Computed values

We ran CCSD(T)//ωB97X-D3(BJ) on the loss of OH from LaH2(OH) to give LaH2 in the gas phase (remark: not checked against measurements) and found that its bond dissociation energy at 0 K is 5.48 eV.
When the removal of one hydrogen atom from an isolated FeH(CO)4 molecule to leave Fe(CO)4 is calculated with r2SCAN-D4//ωB97X-D3(BJ) (remark: not checked against measurements; a ground state's spin is unsure), the bond dissociation energy at 0 K is 2.59 eV.
We ran PBE0-D3(BJ)//ωB97X-D3(BJ) on the loss of SiH3 from Sn(SiH3)3 to give Sn(SiH3)2 in the gas phase (remark: not checked against measurements) and found that its bond dissociation energy at 0 K is 2.00 eV.
We ran CCSD(T)//ωB97X-D3(BJ) on the gas-phase dissociation GaH3(thf) → GaH3 + THF (thf: tetrahydrofuran) (remark: not checked against measurements) and found that its bond dissociation energy at 0 K is 0.77 eV.
When the gas-phase dissociation [MgF2]2 → MgF2 + MgF2 is calculated with PBE0-D3(BJ)//ωB97X-D3(BJ) (remark: not checked against measurements), the bond dissociation energy at 0 K is 2.53 eV.
We ran ωB97M-V//ωB97X-D3(BJ) on the removal of one chlorine atom from an isolated LaOCl molecule to leave LaO (remark: not checked against measurements) and found that its bond dissociation energy at 0 K is 5.00 eV.
When the gas-phase dissociation FeCp(SiH3)(CO)2 → FeCp(CO)2 + SiH3 is calculated with ωB97M-V//ωB97X-D3(BJ) (remark: not checked against measurements; the double hybrid and the other functionals disagree), the bond dissociation energy at 0 K is 2.50 eV.
We ran B2GP-PLYP-D3(BJ)//ωB97X-D3(BJ) on the gas-phase dissociation AsH2(NHMe) → AsH2 + NHMe (remark: not checked against measurements) and found that its bond dissociation energy at 0 K is 2.50 eV.
We ran ωB97M-V//ωB97X-D3(BJ) on the gas-phase dissociation WCp(CO)2(NO) → WCp(CO)(NO) + CO (remark: not checked against measurements; a ground state's spin is unsure) and found that its bond dissociation energy at 0 K is 2.51 eV.
When the loss of C2H4 from Fe(C2H4)(CO)3 to give Fe(CO)3 in the gas phase is calculated with r2SCAN-D4//ωB97X-D3(BJ) (remark: not checked against measurements; a ground state's spin is unsure), the bond dissociation energy at 0 K is 1.31 eV.
When the removal of one bromine atom from an isolated AlHBr2 molecule to leave AlHBr is calculated with r2SCAN-D4//ωB97X-D3(BJ) (remark: not checked against measurements), the bond dissociation energy at 0 K is 4.26 eV.
When the gas-phase dissociation c-C3F6O → C3F5O (SMILES FC(F)(F)[C]1OC1(F)F) + F (parent molecule: hexafluoropropylene oxide) is calculated with B2GP-PLYP-D3(BJ)//ωB97X-D3(BJ) (remark: not checked against measurements), the bond dissociation energy at 0 K is 4.95 eV.
When the gas-phase dissociation Si(O)MeF → SiMeF + O is calculated with ωB97M-V//ωB97X-D3(BJ) (remark: not checked against measurements), the bond dissociation energy at 0 K is 6.13 eV.
When the gas-phase dissociation NbFCl2 → NbCl2 + F is calculated with ωB97M-V//ωB97X-D3(BJ) (remark: not checked against measurements), the bond dissociation energy at 0 K is 5.87 eV.
We ran PBE0-D3(BJ)//ωB97X-D3(BJ) on the loss of SH from SiH3(SH) to give SiH3 in the gas phase (remark: not checked against measurements) and found that its bond dissociation energy at 0 K is 3.64 eV.
We ran CCSD(T)//ωB97X-D3(BJ) on the gas-phase dissociation SbCl5 → SbCl4 + Cl (remark: not checked against measurements) and found that its bond dissociation energy at 0 K is 2.54 eV.